r2SCAN gives the (010) surface of Au2BaCa2 (No. 36) (film 14.6 angstroms in thickness) an E_vac − E_F of 2.70 eV.
HSEsol predicts that the (001) surface of GaNiYb (No. 62) (film 11.0 angstroms in thickness) has an E_vac − E_F of 2.61 eV.